hydroxylated α-Al2O3(0001), with 15.3 bridging OH per nm², Al atom (in C4H10Al; bonded to 2 C, and to 2 O of the surface) of the adsorbed product of the step O-H* + AlEt3 → O-AlEt2* + C2H6, coverage 0.73 per nm² by HSE06 ΔSCF on r²SCAN+rVV10 geometries (remark: its lab check passed, but had no case like this; its calibration, in a metal, may not carry over; the product may have lower forms) -> Al 2p3/2 core-level binding energy (CLBE, from the surface's pre-adsorption vacuum level, aligned to one measured peak) 76.97 eV